According to DFT-HSE06, oxygen vacancy (V_O) in the vicinity of the SiO2/Si(111) interface (2.4 Å deep in the a-SiO2 layer measured from interface 1, bonded to 2 Si) (remark: one site in one model; a metastable level; the carrier is trapped on other atoms nearby; its rebonding leaves an atom further out short of a bond; this method missed its lab check) has an ε(+2/+1) − E_VBM, Si of 0.01 eV, a trap level depth Ec − Et for the +2/+1 transition, relative to Ec of silicon of 1.12 eV, a (+2/+1) charge transition level above the a-SiO2 VBM of 3.54 eV and an E_CBM(a-SiO2) − ε(+2/+1) of 3.94 eV.

At the DFT-HSE06 level, an O vacancy near the interface of HfO2/SiO2 on Si(001) (model 2) (depth 3.7 Å into a-HfO2 from the second SiO2–HfO2 interface (interface 3), bonded to 3 Hf) (remark: one site in one model; one charge is only metastable; a lower structure may be missing; this method missed its lab check) shows an ε(+2/+1) − E_VBM, Si of 1.19 eV, a trap level depth Ec − Et for the +2/+1 transition, relative to Ec of silicon of -0.06 eV, a (+2/+1) charge transition level above the a-HfO2 VBM of 4.20 eV, an E_CBM(a-HfO2) − ε(+2/+1) of 1.35 eV, a (+2/+1) charge transition level above the a-SiO2 VBM of 4.77 eV and an E_CBM(a-SiO2) − ε(+2/+1) of 2.70 eV.

At the DFT-r2SCAN level, H_i in the interfacial region of Al2O3 on Si(001) (0.1 Å into the Si from interface 1, the upper (001) face of Si against Al2O3, bonded to 1 O at charge +1, bonded to 1 Si at charge -1) (remark: one site in one model; the same calculation in HSE06 missed its lab check) shows an ε(+1/0) − E_VBM, Si of 0.31 eV and an ε(0/-1) − E_VBM, Si of 0.43 eV.

According to DFT-HSE06, a Si dangling bond (backed by two N and one O) with the Si replaced by Sb, near the Si4O5N2/Si(001) interface (at a depth of 4.1 Å in amorphous Si4O5N2 from interface 1) (remark: one site in one model; one charge is only metastable; includes a wider rearrangement of the stack; this method missed its lab check) has an ε(0/-1) − E_VBM, Si of 1.49 eV.

At the DFT-HSE06 level, an N vacancy with added H and F near the interface of Si3N4 on Si(001) (at a depth of 0.1 Å in the Si from interface 1) (remark: one site in one model; this method missed its lab check) shows an ε(+1/0) − E_VBM, Si of 0.66 eV.

According to HISS, a Si vacancy near the interface of Si2N2O on Si(001) (3.5 Å into the Si from interface 1, at a site bonded to 4 Si) (remark: one site in one model; a broken-symmetry spin state; the same calculation in HSE06 missed its lab check) has an ε(+1/0) − E_VBM, Si of 0.14 eV.

At the TASK level, interstitial O near the interfaces of Hf0.5Zr0.5O2 over SiO2 on Si(001) (0.7 Å into the amorphous SiO2 from interface 2, the first interface of SiO2 with Hf0.5Zr0.5O2, bonded to 1 Hf + 2 Zr at charge 0, bonded to 1 Hf + 2 Si at charge -2) (remark: one site in one model; one charge is only metastable; the defect moves or rebonds away from this site; its depth differs with its charge; the same calculation in HSE06 missed its lab check) shows an ε(0/-2) − E_VBM, Si of -2.07 eV.